Computed values

CsRbSnI4 in I4mm | r2SCAN+rVV10 shifted to the HSE06 gap | ordinary-ray index of refraction at a wavelength of 589 nm: 2.56 | nc(589 nm): 2.21
CaPt2Si3 in C2/m | r2SCAN meta-GGA | imaginary dielectric function ε2 (interband only) at 3 eV: 12 | imaginary dielectric function ε2 (interband only) at 5 eV: 8.1
Ca3Cr3N5 in No. 2 | r2SCAN meta-GGA | Drude plasma frequency: 0.80 eV | RMS Fermi velocity: 1.23 ×10⁵ m/s | product of resistivity and mean free path: 108 ×10⁻¹⁶ Ω m² | lowest plasma frequency ωp: 0.49 eV | highest plasma frequency ωp in any direction: 1.11 eV | ρ0λ along the best axis: 60.8 ×10⁻¹⁶ Ω m²
Ra2UF8 in C2/m | r2SCAN+U | nearest-neighbour U–F distance: 2.18 angstrom | NN F–F separation: 2.45 angstrom | nearest-neighbour Ra–F distance: 2.71 angstrom
Lu2TiO5 in Cmcm | r2SCAN meta-GGA | band gap Eg neglecting spin-orbit coupling (r2SCAN): 3.34 eV
Y4N2Te2S in C2/m | r2SCAN meta-GGA | energy spacing of the two uppermost valence bands: 0.38 eV
BaAg2BS4 in I-42m | r2SCAN meta-GGA | bulk modulus B0: 63 GPa
Ta3WMo4 in No. 123 | r2SCAN meta-GGA | tantalum 5d occupation number per atom: 3.9 | barycentre of the filled part of the Ta 5d band referenced to the Fermi energy: -2.18 eV | tungsten 5d occupation number per atom: 4.8 | barycentre of the filled part of the W 5d band referenced to the Fermi energy: -2.68 eV | molybdenum 4d occupation number per atom: 5.3 | barycentre of the filled part of the Mo 4d band referenced to the Fermi energy: -2.23 eV
Mg3ZrAu2 in Pmc21 | r2SCAN meta-GGA | C_abs/V of a small sphere in water (400–700 nm): 17 μm²/μm³ | C_abs/V of a small sphere in water (700–1350 nm): 4.2 μm²/μm³
TeAt3 in No. 12 | r2SCAN+rVV10 | average Bader volume of Te: 34.2 Å³ | average Bader volume of At: 48.3 Å³
Y4Rh2In5 in No. 10 | r2SCAN meta-GGA | 4d-projected local density of states at the Fermi level per eV per yttrium atom: 0.62 | 4d-projected local density of states at the Fermi level per eV per rhodium atom: 0.29 | 5s-projected local density of states at the Fermi level per eV per indium atom: 0.046 | 5p-projected local density of states at the Fermi level per eV per indium atom: 0.43
CuPtTeO6 in No. 15 | r2SCAN meta-GGA | E(VB) − E(VB−1) in the spin channel of the valence-band maximum: 0.00 eV
Ca5Zn2 in No. 15 | r2SCAN meta-GGA | d ln M/d ln V: -1.18 | B: 24.4 GPa
CuTeSe4 in No. 13 | r2SCAN+rVV10 | mean atoms-in-molecules (AIM) charge on Cu: 0.44 e | mean atoms-in-molecules (AIM) charge on Te: 0.52 e | mean atoms-in-molecules (AIM) charge on Se: -0.24 e
C10H20I8S4 in P-1 | r2SCAN+rVV10 shifted to the HSE06 gap | n(0): 2.19 | ion-clamped dielectric constant: 4.80 | refractive index at 589 nm: 2.40 | long-wavelength refractive-index anisotropy: 0.685 | birefringence (λ = 589 nm): 0.949 | νd: 6.3
Ag3Ga3Al2 in No. 12 | r2SCAN meta-GGA | nearest-neighbour Ag–Al distance: 2.63 angstrom | nearest-neighbour Ag–Ga distance: 2.64 angstrom
MgPd6Cu5 in No. 71 | r2SCAN meta-GGA | imaginary dielectric function ε2 (interband only) at 3 eV: 9.5 | imaginary dielectric function ε2 (interband only) at 5 eV: 5.8
Bi2CrO6 in Aea2 | r2SCAN + spin-orbit coupling | spin-orbit-induced spin splitting in the valence band: 0.00 meV | valence-band linear Rashba/Dresselhaus spin-splitting coefficient: 0.07 eV Å | conduction band spin-splitting energy: 9 meV
Fe8SiO12 in No. 11 | r2SCAN+U | heat of formation: -1.83 eV atom⁻¹
BaCaMgAsP in No. 36 | GW (G0W0 from r2SCAN) | computed band gap: 1.71 eV
Li4Mn3V(PO4)4 in No. 6 | r2SCAN+U | manganese 3d occupation number per atom: 5.2 | band center ε_3d − E_VBM of occupied Mn states: -3.72 eV | vanadium 3d occupation number per atom: 3.5 | band center ε_3d − E_VBM of occupied V states: -0.78 eV | phosphorus 3p occupation number per atom: 1.1 | band center ε_3p − E_VBM of occupied P states: -8.04 eV
Ti2RuB2 in P4/mbm | r2SCAN meta-GGA | bulk modulus B0: 253 GPa
C22H36MnN6O12 in P-1 | r2SCAN+rVV10 | net spin moment: 0.06 μB per atom
Ac2PtN2 in I4/mmm | r2SCAN meta-GGA | mean atoms-in-molecules (AIM) charge on Pt: -0.53 e | mean atoms-in-molecules (AIM) charge on Ac: 1.93 e | mean atoms-in-molecules (AIM) charge on N: -1.66 e